DFT results

## monoclinic CaMgO4 [P21/c], (001) slab, 10.3 Å film
PBE results
remark: doubtful: it includes the strain energy of another functional's geometry
surface energy: 0.60 J/m2

## hexagonal In [P63/mmc], (0001) slab, 5.5 Å film
PBEsol+D3(BJ) results
electron work function: 4.15 eV
measured: In (I4/mmm): work function 4.2 eV (clean surface in vacuum)